α-cristobalite SiO2(101) with 4.9 NH2 per 100 Å², etch step (*O)3Si(NH2) + HF(g) + HF(g) → (*O)2SiF(NH2) + *OH + HF(g) (HF breaking the Si-O back bond, with a second HF as the proton's relay), 1.63 nm² surface cell
functional: r2SCAN+rVV10
remark: not checked against measurements; a better way to the gas may need less; the surface is metastable, as it has a lower form
desorption energy of the gas-phase product: 0.65 eV

N replacing O, plus added H, near the interface of an amorphous Al2O3 layer on amorphous InGa3Zn2O8, a-InGa3Zn2O8 side of interface 1, d = 0.2 Å
functional: DFT-r2SCAN
remark: one site in one model; a metastable level in HSE06; the glass itself may hold the carrier; the passivant doesn't stay bonded at the defect; includes a wider rearrangement of the stack; an unsure charge correction; its depth differs with its charge; the same calculation in HSE06 missed its lab check
+6/+5 trap level above the valence band edge of amorphous InGa3Zn2O8: 0.26 eV

interstitial Cl in amorphous In-Ga-Zn oxide (In:Ga:Zn = 4:2:3), mean over sites
functional: HISS + transition-state theory with r2SCAN prefactors
remark: a learned potential made the glass; not checked against measurements; a lower hop is often missed; one hop doesn't show how mobile it is
log10 of the Cl hopping rate in s⁻¹ over the lowest barrier, charge state -1, at 100 °C: -4.0
log10 of the Cl hopping rate in s⁻¹ over the lowest barrier, charge state -1, at 250 °C: 0.8
log10 of the Cl hopping rate in s⁻¹ over the lowest barrier, charge state -1, at 400 °C: 3.5

amorphous In-Ga-Zn oxide (In:Ga:Zn = 3:2:1), O atom (bonded to 3 Ga; 2.48 Å from the defect) at interstitial H (charge -1; as a hydroxyl; nearest metals Ga at 2.3 Å, Ga at 2.6 Å, Zn at 2.6 Å, Ga at 2.7 Å and In at 2.9 Å)
functional: LAK on r2SCAN geometries
remark: such values missed their lab check; a learned potential made the glass; it may ionize in a larger cell; metals trap two of the electrons, and in HSE06 such forms are almost never as stable as charge +1
¹⁷O quadrupole coupling constant (C_Q): 5.20 MHz

sapphire (Al2O3), Re on the Al site (Re(Al)), charge -1, spin 1/2, about C1 symmetry, nucleus: Al with 6 O at 1.81 to 2.00 Å, 3.28 Å from the atom with the most spin
functional: PBEsol on HSE06 geometries
remark: the isotropic part lacks core polarization
a_iso(²⁷Al): 12.9 MHz
b(²⁷Al) = (A∥ − A_iso)/2: 0.86 MHz

wurtzite GaN [No. 186], Ge–Li defect pair (Ge(Ga)–Li(Ga)), total magnetic moment 2 μB for q = +1 and 1 μB for q = 0
functional: DD-r2SCAN
(+1/0) defect level above the top of the valence band: 0.53 eV
(+1/0) defect level below the bottom of the conduction band: 3.16 eV

aqueous oxidation of the Si-Si bond of SiH(OSiH3)2-SiH3 (a cluster model of silicon's native oxide) by H2SO5, 3 extra explicit H2O, preassociated etchant at 1 mol/L, concerted oxidation
functional: r2SCAN-D4/SMD//B3LYP-D4
remark: this method missed its lab check
ΔG of the reactant complex vs. separated reactants (25 °C): 26.2 kJ mol⁻¹
Gibbs free energy of activation from the separated reactants, 2 × Si–O formed, Si–Si and O–O broken, 2 H transferred, T = 25 °C: 82.4 kJ mol⁻¹
ΔG of the product complex vs. separated reactants (25 °C): -508.4 kJ mol⁻¹

Si(111), with one H on each top Si atom, F atom (in C2H2F3O2; bonded to C; one of 3 alike) of reacted CF3COOH (turned into C2H2F3O2 (with H from the slab, on Si)), coverage 0.87 per nm²
functional: PBEsol ΔSCF on r2SCAN+rVV10 geometries
remark: not checked against measurements; other products may be lower
F 1s binding energy shift relative to F bonded to C in gas-phase CF3COOH: -1.77 eV

amorphous Si3N4 with 4.3 NH2 and 4.3 NH per nm², etch step (*N)3SiF + HCl(g) → (*N)2SiClF + *NH (HCl breaking the Si-N back bond), at the Si that starts bonded to F at 1.61, N at 1.74, N at 1.74 and N at 1.75 Å, whose 1.74 Å bond breaks, 1.16 nm² cell
functional: HSE06-D3(BJ)//r2SCAN+rVV10 with a CCSD(T) cluster correction
remark: r2SCAN+rVV10 missed its lab check on barriers; a higher saddle may lie on the way; its edge-sharing tetrahedra may be unusually reactive; one patch of a glass that a learned potential made; one site of one small amorphous model; the saddle covers only a later part of the step; the surface is metastable, as it has a lower form
barrier height relative to the separated reactants: 1.46 eV

amorphous In-Ga-Zn oxide (In:Ga:Zn = 1:1:2), In atom (bonded to 5 O; to 6 O without the defect; 2.33 Å from the defect) at an O vacancy (charge +2; the missing O was bonded to 2 In and 1 Ga; nearest metals In at 2.3 Å, In at 2.3 Å, Ga at 3.2 Å, Ga at 3.3 Å and Ga at 3.3 Å)
functional: DFT-r2SCAN
remark: such values missed their lab check, which had only other elements; a learned potential made the glass; includes a lasting rearrangement of the glass
quadrupole coupling constant C_Q of ¹¹⁵In: 292 MHz
η (EFG): 0.62

amorphous In-Zn mixed oxide with a molar In-to-Zn ratio of 5:1, O atom (bonded to 3 In; to 4 In without the defect; 2.99 Å from the defect) at two interstitial H from a split H2 (charge 0; as one H on metal and a hydroxyl; the metals nearest to either H are In at 1.8 Å, Zn at 2.3 Å, In at 2.6 Å, In at 2.8 Å and In at 3.2 Å)
functional: HSE06 on r2SCAN geometries
remark: such values missed their lab check; a learned potential made the glass
¹⁷O quadrupole coupling constant (C_Q): 2.03 MHz

ordered Hf0.5Zr0.5O2 [No. 7], interstitial O (O(i)), spin state with total moment 0 μB for defect charge +2 and 1 μB for defect charge +1, metastable form of the defect at charge +1
functional: DFT-r2SCAN
remark: one charge is never the lowest (negative U)
mass-weighted displacement ΔQ between charge states +2 and +1: 3.85 amu^½ Å
largest atom displacement on changing charge state, +2/+1: 0.43 Å